Computed values

| formula | space group | case | functional | remark | result |
|---|---|---|---|---|---|
| cubic Cu | Fm$\bar{3}$m | (9 9 -1) surface, non-reconstructed, misoriented from the (110) plane | LDA on rescaled PBEsol geometries | not checked against measurements | vacuum work function 4.79 eV |
| Ta$_{2}$N in the amorphous state | - | quenched from the melt | LDA on PBEsol geometries | a learned potential made the glass | density of states at the Fermi level 0.46 states/(eV atom); energy above the P-3m1 crystal 0.296 eV/atom |
| rhenium at the Σ9 (114)[1$\bar{1}$0] symmetric tilt grain boundary in bcc molybdenum | - | solute coverage of one atom per 0.84 nm² | r2SCAN | not checked against measurements | solute segregation energy at the as-cleaved fracture surface, no redistribution to more stable sites, relative to a substitutional site in bulk Mo (negative means attraction to the surface) 0.16 eV |
| vacuum-separated HfO$_{2}$ (100) slab containing 8 cation planes and constructed from the tetragonal structure (space group P42/nmc) | - | planes indexed using lattice constants 3.6, 3.6, 5.2 Å, after adsorption of 1 HCl on each face of the 37 Å² cell | r2SCAN on r2SCAN+rVV10 geometries | not checked against measurements | surface energy γ (mean of both faces, relative to the crystal and free HCl at 0 K) 0.56 J/m2; relative energy (references: bulk monoclinic P21/c and free HCl, 0 K) 307.4 meV per cation; energy of the parent bulk crystal relative to the bulk monoclinic (P21/c) phase 147.5 meV per cation |
| corundum (Al$_{2}$O$_{3}$) | - | vacancy–C defect pair (Va$_{\mathrm{O}}$–C$_{\mathrm{O}}$), charge +1, spin 1/2, about C1 symmetry, nucleus: O with 4 Al at 1.87 to 1.98 Å, 2.82 Å from the atom with the most spin | r2SCAN on HSE06 geometries | - | e²qQ/h for ¹⁷O 1.80 MHz; atomic spin population (Voronoi partitioning) 0.018 electrons |
| O vacancy near the interface of the (001) face of monoclinic HfO$_{2}$ on amorphous SiO$_{2}$ | - | 5.9 Å into the monoclinic HfO2 from interface 1, total charge 0, reaction: among the atoms of the O vacancy + H2, a step that breaks Hf-H, Hf-H and Hf-H and forms Hf-H and Hf-H | HISS | one path at one site in one model; a more direct path may be much lower; not checked against measurements | energy of the transition state with respect to the neutral site plus free H$_{2}$ -0.69 eV |
| gas-phase dissociation WF5(OEt) → WF4(OEt) + F | - | - | r2SCAN-D4//ωB97X-D3(BJ) | not checked against measurements | bond dissociation energy (BDE) at 0 K 5.33 eV |
| Br$_{2}$ adsorbate on a clean TiSi$_{2}$(001) substrate (C54 phase) | - | coverage 0.64 per nm², reacted: split into 2 × Br (on Ti), 1 Br-Br bond opened | r2SCAN+rVV10 | the thin slab distorts; the surface is metastable, as it has a lower form | shortest adsorbate–surface Br–Ti distance 2.42 Å |
| homoepitaxial Al adatom on fcc Al(110) | - | bulk-truncated surface | RPBE + transition-state theory with r2SCAN vibrations | the same calculation in r2SCAN missed its lab check; this ideal face wouldn't be stable in equilibrium | log10 of the defect diffusion coefficient along [$\bar{1}$10] in cm²/s at 300 °C -5.6 |
| gas-phase oxidative addition Ru(dmbd)(CO)2 + Si2H6 → Ru(SiH3)2(dmbd)(CO)2 | - | dmbd: 2,3-dimethylbutadiene | r2SCAN-D4//ωB97X-D3(BJ) | the same calculation in ωB97M-V missed its lab check on activation energies | enthalpy of the singlet transition state relative to the separated reactants at 298 K -29.0 kJ/mol |
| 4H-SiC | P63mc | B on Si's site next to O on C's site, 4H polytype, charge 0, spin 1/2, on the hexagonal site of C and the quasi-cubic site of Si, about Cs symmetry, nucleus: Si with 4 C at 1.88 to 1.92 Å, 2.63 Å from the atom with the most spin | r2SCAN on HSE06 geometries | the isotropic part lacks core polarization | isotropic hyperfine constant a(²⁹Si) -13.0 MHz; ²⁹Si dipolar hyperfine coupling T (A∥ = a$_{iso}$ + 2T) -2.64 MHz |
| GaAs | F-43m | in shear on (001) along [100], other stresses relaxed | RPBE | the same calculation in r2SCAN missed its lab check | τ$_{ideal}$ (true shear stress, first peak) 10.2 GPa |